wurtzite CdSe (space group P63mc), interstitial Mo by DD-RSH-CAM → d_min(Mo–Se), q = +3 2.71 angstrom, d_min(Mo–Se), q = +2 2.74 angstrom, d_min(Mo–Se), q = +1 2.84 angstrom
cristobalite-like GeSe2 (space group I-42d), Mo atom occupying a Ge lattice site (MoGe) by HSE06 → d_min(Mo–Se), q = +1 2.34 angstrom, Δr(Mo) from the lattice site, q = +1 0.02 angstrom, d_min(Mo–Se), q = 0 2.40 angstrom, Δr(Mo) from the lattice site, q = 0 0.01 angstrom, d_min(Mo–Se), q = -1 2.39 angstrom, Δr(Mo) from the lattice site, q = -1 0.01 angstrom
monoclinic As2Se3 (space group P21/c), Mo atom occupying an As lattice site (MoAs), occupying 4e with 3 Se neighbours at an average 2.43 Å by r2SCAN+rVV10 → d_min(Mo–Se), q = -1 2.51 angstrom, Δr(Mo) from the lattice site, q = -1 0.70 angstrom, d_min(Mo–As), q = -2 2.42 angstrom, Δr(Mo) from the lattice site, q = -2 0.60 angstrom